Simulation summary

When CaY2O4 (space group No. 227) is calculated with r2SCAN, the electronic contribution to the dielectric constant from r2SCAN is 3.47.

When MgP2O6 (space group C2/c) is calculated with r2SCAN+rVV10, the rigidity modulus is 47 GPa and the tensile modulus is 116 GPa.

When Tb3InC (space group Pm-3m) is calculated with r2SCAN, the density is 8.33 g cm⁻³, the E_hull (compound itself excluded from the hull) is -128 meV per atom and the total density of states (TDOS) at EF is 0.09 per eV per atom.

We ran r2SCAN on the (110) surface of Sc8Te (space group I4/mmm) (remark: on the Sc2Te side of (110), next to Sc) and found that its Ea(NH3* dissociation, r2SCAN) is 0.66 eV, its final-state energy for NH3 dissociation onto adjacent sites (r2SCAN) is -2.91 eV and its transition-state (TS) energy for NH3 splitting at the r2SCAN level is -0.315 eV.